Simulation summary

formula, space group, functional, average volume per atom [Å³/atom]
KMoSbO5, "P21/c, No. 14", r2SCAN+rVV10, 17
scheelite-type lithium scandium tetrafluoride, -, DFT (r2SCAN), 10
Sc2Rh6B, "Fm-3m, No. 225", DFT (r2SCAN), 14
La2Be2SiO7, P-421m, hybrid DFT (HSE06), 12
Ti5B12O26, C2, r2SCAN+U, 8
Zr2Nb3C4O, "R-3m, No. 166", DFT (r2SCAN), 12
HfV(BO3)2, R-3, r2SCAN+U, 10
HgCd2BeTe4, "P-4m2, No. 115", r2SCAN+rVV10, 31